DFT results

Q: What does HSE06-D3//r2SCAN+rVV10 give for RuO<sub>4</sub> on hydroxylated α-cristobalite SiO<sub>2</sub>(101) with 4.9 Q3 silanols per nm² (non-dissociative adsorption, θ = 0.61 nm⁻²) (remark: the same calculation in r2SCAN+rVV10 missed its lab check)?
A: The adsorbate binding energy E<sub>b</sub> (more negative = stronger binding) is -0.47 eV.

Task: estimate the r2SCAN meta-GGA result for an O atom (bonded to 4 In; 3.24 Å from the defect) at interstitial H (charge +1; as a hydroxyl; nearest metals Ga at 2.5 Å, In at 2.5 Å, In at 2.5 Å, Zn at 2.7 Å and In at 3.3 Å) in amorphous InGaZnO_x (In/Ga/Zn molar ratio 4/1/1) (remark: such values missed their lab check; a learned potential made the glass).
Answer: ¹⁷O NMR quadrupolar coupling parameter C_Q 2.40 MHz and electric-field-gradient (EFG) asymmetry η 0.66

Task: estimate the r2SCAN+rVV10 result for WCl5 adsorbed on a full inhibitor layer of acetic acid (bound by AcOH + OH* → C2H3O2* + H2O; 5.4 per nm²) on a-Al<sub>2</sub>O<sub>3</sub> (7.2 OH/nm²) (1.11 nm² of surface per supercell) (remark: not checked against measurements; one patch of a glass that a learned potential made; the reference layer relaxed to a lower form; the slab has a lower form).
Answer: energy of molecular adsorption, with negative values meaning bound -1.46 eV

Q: What does r2SCAN+rVV10 give for isolated Rh atom on defective free-standing ML GaSe (one V_Se, upper face) (adatom arriving from the upper side, at its relaxed position, 63-atom periodic layer)?
A: The highest occupied molecular orbital (HOMO) energy with respect to the vacuum on the atom's side of the sheet is -5.86 eV and the bottom empty electronic level, measured from the vacuum level on the side where the atom sits is -5.38 eV.

Task: estimate the RPBE ΔSCF on r2SCAN+rVV10 geometries result for a Si atom (in C9H24NO3Si, which has no bond to the surface; bonded to 3 O and C) of reacted (3-aminopropyl)triethoxysilane (turned into C9H24NO3Si (with H from the slab, with no bond to the surface)) on Ru(0001) slab with H adatoms in threefold fcc sites at full monolayer coverage (surface coverage 0.63 nm⁻²) (remark: its lab check passed, but had no case like this; other products may be lower; the hole is probably overscreened in this small cell).
Answer: binding energy of the Si 2p3/2 photoemission line (zero at the Fermi level, calibrated using one measured line) 102.62 eV

Q: What does r2SCAN meta-GGA give for an O atom (bonded to 1 Ga and 2 Zn; to 1 In, 1 Ga and 1 Zn without the defect; 3.25 Å from the defect) at interstitial H (charge +1; as a hydroxyl; nearest metals Zn at 2.6 Å, Zn at 2.6 Å, In at 2.8 Å, In at 2.9 Å and Ga at 3.2 Å) in amorphous InGaZnO4 of low density (5.24 g/cm³) (remark: such values missed their lab check; a learned potential made the glass)?
A: The ¹⁷O NMR quadrupolar coupling parameter C_Q is 5.13 MHz and the electric-field-gradient (EFG) asymmetry η is 0.72.

Task: estimate the HSE06 (partly with r2SCAN force constants) + T-matrix and Boltzmann transport result for the Sr<sub>Ga</sub> defect in GaAs (charge state -1, off-center Sr, free-carrier scattering neglected, defect concentration 1×10²⁰ cm⁻³) (remark: the same calculation in r2SCAN missed its lab check on dopants that give free carriers; the defect's scattering is probably a little low; from a small supercell, whose images affect the defect strongly).
Answer: κ<sub>L</sub> (300 K, boundary MFP 20 nm) 5.19 W/mK, κ<sub>L</sub> (300 K, boundary MFP 100 nm) 9.05 W/mK and κ<sub>L</sub> (300 K, boundary MFP 1000 nm) 12.9 W/mK

Q: What does HSE06 on r2SCAN+rVV10 geometries give for the (100) 180° domain wall in tetragonal KNbO<sub>3</sub> (out-of-plane-polarized, biaxial in-plane strain ε<sub>∥</sub> = -3%) (remark: not checked against measurements)?
A: The domain wall energy per unit area is 38.7 mJ/m².

Task: estimate the r2SCAN + Boltzmann transport with a constant mean free path result for Li<sub>2</sub>PtIn in #216 (crystal structure from r2SCAN) (remark: not checked against measurements).
Answer: transverse orbital magnetoresistance Δρ/ρ at Bλ = 100 T nm (averaged over three axes) 0.36 %, transverse orbital magnetoresistance Δρ/ρ at Bλ = 1000 T nm (averaged over three axes) 17 %, longitudinal Lorentz-force magnetoresistance Δρ/ρ<sub>0</sub> (three-axis mean, B × mean free path = 100 T nm) 0.20 % and longitudinal Lorentz-force magnetoresistance Δρ/ρ<sub>0</sub> (three-axis mean, B × mean free path = 1000 T nm) 6.9 %

Task: estimate the r2SCAN (VASP) result for Tl_Al at the (111) intrinsic stacking fault in AlSb in #216 (q = 0) (remark: not checked against measurements; no larger than its uncertainty).
Answer: change in the fault energy per 1% of sites (of the Al sites, estimated for a dilute random solution) 0.0 mJ/m²

Task: estimate the RPBE//rev-vdW-DF2 result for MoOCl<sub>4</sub> adsorbed on the Si-terminated (10-11) surface of hexagonal MoSi<sub>2</sub> (remark: the same calculation in rev-vdW-DF2 missed its lab check).
Answer: adsorption energy ΔE<sub>ads</sub> (exothermic negative) -1.38 eV and ΔE<sub>f</sub> [Mo(s), HCl(g), H<sub>2</sub>O(g), H<sub>2</sub>(g) reference] -2.06 eV

Task: estimate the optB88-vdW//rev-vdW-DF2 result for the reaction CHCHCHCCHO* + O* → CHCHCHCCO* + OH* on Cu(111) (remark: the same calculation in rev-vdW-DF2 missed its lab check).
Answer: activation energy relative to the separately adsorbed reactants 1.42 eV